DFT results

cubic palladium diantimonide (PdSb2) in Fm-3m by SevenNet-l3i5 (machine-learned potential) (remark: without LO-TO splitting) → highest Γ-point phonon frequency 43 cm-1
trigonal BiTeF in P3m1, -0.8% [11-20] uniaxial strain by rVV10 (remark: doubtful: it relaxed to a cell whose proportions differ from the given one's by over 8%; without LO-TO splitting) → highest Γ-point phonon frequency 166 cm-1
tetragonal Zr3Ti2Zn in P4/mmm by BEEF-vdW (remark: without LO-TO splitting) → highest Γ-point phonon frequency 220 cm-1
trigonal CdZnS2 in P3m1, -1% isotropic strain within the (0001) plane by DFT (PBEsol) (remark: without LO-TO splitting) → highest Γ-point phonon frequency 330 cm-1
tetragonal BaPt2Zn2 in I4/mmm, +3.38% shear deformation between [100] and [001] by r2SCAN meta-GGA (remark: without LO-TO splitting) → highest Γ-point phonon frequency 171 cm-1
BeMg4Se5 in I-4, on the lattice of BeCd4Se5 by r2SCAN meta-GGA (remark: without LO-TO splitting) → highest Γ-point phonon frequency 390 cm-1
RhCuAl3 in I4mm by DFT (PBEsol) (remark: without LO-TO splitting) → highest Γ-point phonon frequency 348 cm-1
rhombohedral bismuth sodium titanate (NaBiTi2O6) in R3 by HSE06 hybrid DFT (remark: without LO-TO splitting) → highest Γ-point phonon frequency 841 cm-1
cubic YMgAl4 in F-43m by N12 (remark: without LO-TO splitting) → highest Γ-point phonon frequency 409 cm-1
tetragonal Pb2SSe in I4_1/amd by BEEF-vdW (remark: without LO-TO splitting) → highest Γ-point phonon frequency 167 cm-1
cubic NbW in Fd-3m, -3% [001] uniaxial strain by HSE06 hybrid DFT (remark: without LO-TO splitting) → highest Γ-point phonon frequency 264 cm-1
rhombohedral NaZnSeH in R-3m, -1.5% isotropic strain within the (11-20) plane by DFT (PBEsol) (remark: without LO-TO splitting) → highest Γ-point phonon frequency 1658 cm-1
tetragonal RuWO5 in I4mm by DFT (PBEsol) (remark: without LO-TO splitting) → highest Γ-point phonon frequency 960 cm-1
tetragonal TaRhCoZn in I-4m2, 20 GPa by DFT (PBEsol) (remark: without LO-TO splitting) → highest Γ-point phonon frequency 264 cm-1
A15 V3Au in Pm-3n by r2SCAN meta-GGA (remark: without LO-TO splitting) → highest Γ-point phonon frequency 241 cm-1
cubic MgTiRuIr in F-43m, -2% isotropic strain within the (111) plane by r2SCAN meta-GGA (remark: without LO-TO splitting) → highest Γ-point phonon frequency 367 cm-1